Q: What does DFT (PBEsol) give for PdFe3C (No. 221)?
A: The magnetic moment is 1.2 Bohr magnetons per atom.

Q: What does WC give for CoFeRe (No. 156)?
A: The magnetic moment is 1.0 Bohr magnetons per atom.

Q: What does r2SCAN+rVV10 give for L10 manganese aluminum (uniaxial [100] strain of +0.5%)?
A: The magnetic moment is 1.3 Bohr magnetons per atom.

Task: estimate the optB86b-vdW result for Co2YGeAs (No. 42).
Answer: magnetic moment 0.3 Bohr magnetons per atom